Calculated properties

## an O vacancy with added S near the interface of amorphous Al2O3 on amorphous InGaZn4O7, 0.1 Å into the amorphous Al2O3 from interface 1
HSE06 hybrid DFT results
remark: one site in one model; includes a wider rearrangement of the stack; not checked against measurements
E_bind of S (isolated-atom reference, positive = stable against loss of the atom), same charge 0 with and without the atom: 4.79 eV